PrRu4B4 (space group P42/n) by DFT-LDA (remark: 4f moments left out) => net magnetic moment μ 0.00 Bohr magnetons per atom
Sr3Mg3Mn2Pt4O18 (space group C2/m) by r2SCAN meta-GGA (remark: the magnetic order is undecided) => net magnetic moment μ 0.20 Bohr magnetons per atom
Ag4Cd3Zn (space group P4/mmm) by r2SCAN meta-GGA => net magnetic moment μ 0.00 Bohr magnetons per atom
Sc7O2N5 (space group P-1) by r2SCAN meta-GGA => net magnetic moment μ 0.00 Bohr magnetons per atom
Ti2PoO6 (space group C2/c) by r2SCANh => net magnetic moment μ 0.00 Bohr magnetons per atom
GaP2 (space group Cmc21) by r2SCAN meta-GGA => net magnetic moment μ 0.00 Bohr magnetons per atom
ZrS2 (space group P-3m1) by vdW-DF-cx => net magnetic moment μ 0.00 Bohr magnetons per atom
MgGe(BO3)2 (space group R-3) by r2SCAN meta-GGA => net magnetic moment μ 0.00 Bohr magnetons per atom
GeSiSe4 (space group I-4) by r2SCAN+rVV10 => net magnetic moment μ 0.00 Bohr magnetons per atom
Cs3MoO4 (space group P-1) by r2SCAN+U (remark: the magnetic order is undecided) => net magnetic moment μ 0.12 Bohr magnetons per atom
Pt4Zn3Al (space group I4/mmm) by r2SCAN meta-GGA => net magnetic moment μ 0.00 Bohr magnetons per atom
Sc3AgO (space group Pm-3m) by r2SCAN meta-GGA => net magnetic moment μ 0.00 Bohr magnetons per atom
BaSr3Mn4O12 (space group P-3m1) by r2SCAN+U => net magnetic moment μ 0.00 Bohr magnetons per atom
Cu3TiTe4 (space group P-43m) by r2SCAN+rVV10 => net magnetic moment μ 0.00 Bohr magnetons per atom
NiBe5 (space group F-43m) by r2SCAN meta-GGA => net magnetic moment μ 0.00 Bohr magnetons per atom
(SF3)(BF4) (space group P213) by optB86b-vdW => net magnetic moment μ 0.00 Bohr magnetons per atom
Rb2PbCl2F2 (space group Pnma) by r2SCAN+rVV10 => net magnetic moment μ 0.00 Bohr magnetons per atom
Pt2SeS (space group P-4m2) by r2SCAN meta-GGA => net magnetic moment μ 0.00 Bohr magnetons per atom
PtS2 (space group P63mc) by r2SCAN+rVV10 => net magnetic moment μ 0.00 Bohr magnetons per atom
Cd4SeS3 (space group Pm-3m) by HSE06 hybrid DFT => net magnetic moment μ 0.00 Bohr magnetons per atom
MnIr2Se4 (space group P2/m) by r2SCAN meta-GGA => net magnetic moment μ 0.00 Bohr magnetons per atom
Li4ON2 (space group Imm2) by r2SCAN meta-GGA => net magnetic moment μ 0.00 Bohr magnetons per atom
CaIn2SbAs (space group P-3m1) by HSE06+D3 => net magnetic moment μ 0.00 Bohr magnetons per atom
LiSrYH4F2 (space group I4mm) by r2SCAN meta-GGA => net magnetic moment μ 0.00 Bohr magnetons per atom
Nb2CAs MAX phase (space group P63/mmc) by r2SCAN meta-GGA => net magnetic moment μ 0.00 Bohr magnetons per atom
RbAg3Au2 (space group P6/mmm) by r2SCAN meta-GGA => net magnetic moment μ 0.00 Bohr magnetons per atom
HgIn (space group R-3m) by r2SCAN+rVV10 => net magnetic moment μ 0.00 Bohr magnetons per atom
B2 LuIr by r2SCAN meta-GGA => net magnetic moment μ 0.00 Bohr magnetons per atom
LiCu2Si3P3S3 (space group P31m) by r2SCAN meta-GGA => net magnetic moment μ 0.00 Bohr magnetons per atom
La3MoC3 (space group P63/m) by r2SCAN meta-GGA => net magnetic moment μ 0.00 Bohr magnetons per atom
Cu2CdP8 (space group P21/c) by r2SCAN+rVV10 => net magnetic moment μ 0.00 Bohr magnetons per atom
Zn2(BF4)As (space group Cc) by r2SCAN+rVV10 => net magnetic moment μ 0.00 Bohr magnetons per atom